| Formula | Symmetry | Method | E_form [eV atom⁻¹] |
|---|---|---|---|
| TlPN2 | I-42d | r²SCAN | -0.17 |
| Cu3NaO2 | Ibam | r²SCAN+U | -0.86 |